Simulation summary

We ran r2SCAN meta-GGA on a neutral Al vacancy (next to 2 As and 2 Sb) in GaAl4As3Sb2 (space group Cm) (30-atom cell, from the pure elements) and found that its formation energy is 3.23 eV.

When the (10-10) surface of L11 NiCu (space group R-3m) (5.8 Å film) is calculated with DFT (PBE), the surface energy is 1.90 J/m2.

We ran DFT (PBE) on a (1 1 0) slab of chalcopyrite magnesium silicon nitride (6.5 Å film) and found that its electron affinity is 2.92 eV.

We ran DFT (PBEsol) on Zr3CN2 (space group P-3m1) and found that its density of states within about 0.2 eV of the Fermi level is 0.302 states/eV per atom, its shear modulus (Hill average) is 172.4 GPa, its Young's modulus (Hill average) is 423.1 GPa, its elastic constant C11 is 478.9 GPa, its elastic constant C12 is 139.3 GPa and its elastic constant C13 is 160.6 GPa.

We ran revTPSS on P incorporated on the C sublattice in Si2CGe (space group #186) (1 in 8) and found that its density of states within about 0.4 eV of the Fermi level is 0.193 states/eV per atom.

When a sheet of P2Se3 (space group P21/c) (2 layers) is calculated with DFT-LDA, the ionization potential is 5.22 eV.

We ran PET-OMat-S (machine-learned potential) on Cs3LaLu2S6 (space group C2/m) and found that its shear modulus (Hill average) is 23.19 GPa, its Young's modulus (Hill average) is 58.38 GPa, its highest zone-centre vibration of the computed cell is 258.4 cm⁻¹, its energy of mixing from CsLuS2 and CsLaS2 in the R-3m structure is 9.742 meV/atom, its Poisson's ratio (Hill average) is 0.259 and its longitudinal speed of sound in a polycrystal is 3.766 km/s.

When ordered In0.5Ga0.5AlO3 (space group #8) is calculated with vdW-DF-C09, the electron effective mass is 0.28 m_e.

We ran PET-OMAD-S (machine-learned potential) on Sn4S6TeSe (space group R3m) and found that its volume is 24.4 Å³/atom.

When Mg incorporated on the In sublattice in cubic indium germanate (1 in 8) is calculated with DFT (PBEsol), the substitution energy is -0.80 eV.

We ran DFT (PBEsol) on In4SbAs3 (space group P-43m) (remark: doubtful) and found that its highest zone-centre vibration of the computed cell is 200.9 cm⁻¹.

When a freestanding sheet of SnBiSbTe4 (space group #160) (1 layer) is calculated with vdW-DF-cx, the cleavage energy is 0.40 J/m2.

When ordered Hf0.5Zr0.5Nb2CN2 (space group #12) is calculated with r2SCAN meta-GGA, the formation energy is -1.28 eV/atom.

When a (1 1 0) slab of B1 lithium chloride (14.3 Å film) is calculated with revTPSS, the electron affinity is 1.26 eV.

When Au incorporated on the Cd sublattice (site 4 of 4) in ordered CdS0.75Se0.25 (space group #156) (25% Au) is calculated with RPBE (remark: doubtful), the net spin moment of the cell is 0.132 μB and the largest spin moment on one atom is 0.048 μB.

We ran DFT (PBE) on the (110) surface of KTl2Bi (space group Fm-3m) (11.5 Å film) and found that its surface energy is 0.22 J/m2.